{"formula": "Li9Sr2Cu2N5", "sg": "Cmmm, orthorhombic", "xc": "r2SCAN", "formation energy from the elements [eV per atom]": -0.48}